{"compound": "gaseous CH2FCF3", "system": "name: 1,1,1,2-tetrafluoroethane", "method": "binary-encounter-Bethe (BEB) theory on Hartree-Fock orbitals with an ωB97M-V threshold", "remark": "not checked against measurements; its ionization threshold is unsure", "total electron-impact ionization cross section at 15 eV [Å²]": 0.0688, "total electron-impact ionization cross section at 20 eV [Å²]": 0.552, "total electron-impact ionization cross section at 30 eV [Å²]": 2.63, "total electron-impact ionization cross section at 50 eV [Å²]": 5.30, "total electron-impact ionization cross section at 70 eV [Å²]": 6.53, "total electron-impact ionization cross section at 100 eV [Å²]": 7.16}
{"compound": "gaseous B(O)Me", "system": "name: methyloxoboron", "method": "binary-encounter-Bethe (BEB) theory on Hartree-Fock orbitals with an ωB97M-V threshold", "remark": "not checked against measurements", "total electron-impact ionization cross section at 15 eV [Å²]": 0.295, "total electron-impact ionization cross section at 20 eV [Å²]": 1.39, "total electron-impact ionization cross section at 30 eV [Å²]": 3.31, "total electron-impact ionization cross section at 50 eV [Å²]": 5.08, "total electron-impact ionization cross section at 70 eV [Å²]": 5.60, "total electron-impact ionization cross section at 100 eV [Å²]": 5.61}
{"compound": "gaseous NbF5(NH3)", "system": "name: amminepentafluoroniobium", "method": "binary-encounter-Bethe (BEB) theory on Hartree-Fock orbitals with an ωB97M-V threshold", "remark": "not checked against measurements; Hartree-Fock's electronic state may differ from DFT's", "total electron-impact ionization cross section at 15 eV [Å²]": 0.0803, "total electron-impact ionization cross section at 20 eV [Å²]": 0.833, "total electron-impact ionization cross section at 30 eV [Å²]": 4.06, "total electron-impact ionization cross section at 50 eV [Å²]": 7.69, "total electron-impact ionization cross section at 70 eV [Å²]": 9.38, "total electron-impact ionization cross section at 100 eV [Å²]": 10.2}
{"compound": "gaseous CF3SF5", "system": "name: trifluoromethylsulfur pentafluoride", "method": "binary-encounter-Bethe (BEB) theory on Hartree-Fock orbitals with an ωB97M-V threshold", "remark": "not checked against measurements; its ionization threshold is unsure", "total electron-impact ionization cross section at 15 eV [Å²]": 0.0474, "total electron-impact ionization cross section at 20 eV [Å²]": 0.368, "total electron-impact ionization cross section at 30 eV [Å²]": 3.12, "total electron-impact ionization cross section at 50 eV [Å²]": 7.16, "total electron-impact ionization cross section at 70 eV [Å²]": 9.19, "total electron-impact ionization cross section at 100 eV [Å²]": 10.4}
{"compound": "gaseous RhF6", "system": "name: rhodium hexafluoride", "method": "binary-encounter-Bethe (BEB) theory on Hartree-Fock orbitals with an ωB97M-V threshold", "remark": "not checked against measurements; its ionization threshold is unsure; Hartree-Fock's electronic state may differ from DFT's", "total electron-impact ionization cross section at 15 eV [Å²]": 0.0289, "total electron-impact ionization cross section at 20 eV [Å²]": 0.538, "total electron-impact ionization cross section at 30 eV [Å²]": 3.02, "total electron-impact ionization cross section at 50 eV [Å²]": 6.32, "total electron-impact ionization cross section at 70 eV [Å²]": 7.91, "total electron-impact ionization cross section at 100 eV [Å²]": 8.85}
{"compound": "gaseous AsF3", "system": "name: arsenic trifluoride", "method": "binary-encounter-Bethe (BEB) theory on Hartree-Fock orbitals with an ωB97M-V threshold", "remark": "not checked against measurements", "total electron-impact ionization cross section at 15 eV [Å²]": 0.135, "total electron-impact ionization cross section at 20 eV [Å²]": 0.602, "total electron-impact ionization cross section at 30 eV [Å²]": 2.32, "total electron-impact ionization cross section at 50 eV [Å²]": 4.24, "total electron-impact ionization cross section at 70 eV [Å²]": 5.07, "total electron-impact ionization cross section at 100 eV [Å²]": 5.46}
{"compound": "gaseous SiO2", "system": "name: silicon dioxide", "method": "binary-encounter-Bethe (BEB) theory on Hartree-Fock orbitals with an ωB97M-V threshold", "remark": "not checked against measurements", "total electron-impact ionization cross section at 15 eV [Å²]": 0.238, "total electron-impact ionization cross section at 20 eV [Å²]": 1.33, "total electron-impact ionization cross section at 30 eV [Å²]": 3.05, "total electron-impact ionization cross section at 50 eV [Å²]": 4.63, "total electron-impact ionization cross section at 70 eV [Å²]": 5.15, "total electron-impact ionization cross section at 100 eV [Å²]": 5.24}
{"compound": "gaseous InF3(OMe2)", "system": "name: (dimethyl ether)trifluoroindium", "method": "binary-encounter-Bethe (BEB) theory on Hartree-Fock orbitals with an ωB97M-V threshold", "remark": "not checked against measurements", "total electron-impact ionization cross section at 15 eV [Å²]": 0.187, "total electron-impact ionization cross section at 20 eV [Å²]": 1.86, "total electron-impact ionization cross section at 30 eV [Å²]": 5.66, "total electron-impact ionization cross section at 50 eV [Å²]": 10.0, "total electron-impact ionization cross section at 70 eV [Å²]": 11.8, "total electron-impact ionization cross section at 100 eV [Å²]": 12.5}
{"compound": "gaseous RuF6", "system": "name: ruthenium hexafluoride", "method": "binary-encounter-Bethe (BEB) theory on Hartree-Fock orbitals with an ωB97M-V threshold", "remark": "not checked against measurements; its ionization threshold is unsure; Hartree-Fock's electronic state may differ from DFT's", "total electron-impact ionization cross section at 15 eV [Å²]": 0.0407, "total electron-impact ionization cross section at 20 eV [Å²]": 0.371, "total electron-impact ionization cross section at 30 eV [Å²]": 2.78, "total electron-impact ionization cross section at 50 eV [Å²]": 6.01, "total electron-impact ionization cross section at 70 eV [Å²]": 7.58, "total electron-impact ionization cross section at 100 eV [Å²]": 8.52}
{"compound": "gaseous GeCl4", "system": "name: germanium tetrachloride", "method": "binary-encounter-Bethe (BEB) theory on Hartree-Fock orbitals with an ωB97M-V threshold", "remark": "not checked against measurements", "total electron-impact ionization cross section at 15 eV [Å²]": 1.32, "total electron-impact ionization cross section at 20 eV [Å²]": 4.91, "total electron-impact ionization cross section at 30 eV [Å²]": 9.84, "total electron-impact ionization cross section at 50 eV [Å²]": 13.8, "total electron-impact ionization cross section at 70 eV [Å²]": 14.5, "total electron-impact ionization cross section at 100 eV [Å²]": 14.0}
{"compound": "gaseous HfF3(OH)", "system": "name: trifluoro(hydroxo)hafnium", "method": "binary-encounter-Bethe (BEB) theory on Hartree-Fock orbitals with an ωB97M-V threshold", "remark": "not checked against measurements; Hartree-Fock's electronic state may differ from DFT's", "total electron-impact ionization cross section at 15 eV [Å²]": 0.203, "total electron-impact ionization cross section at 20 eV [Å²]": 1.10, "total electron-impact ionization cross section at 30 eV [Å²]": 3.51, "total electron-impact ionization cross section at 50 eV [Å²]": 6.06, "total electron-impact ionization cross section at 70 eV [Å²]": 7.24, "total electron-impact ionization cross section at 100 eV [Å²]": 7.80}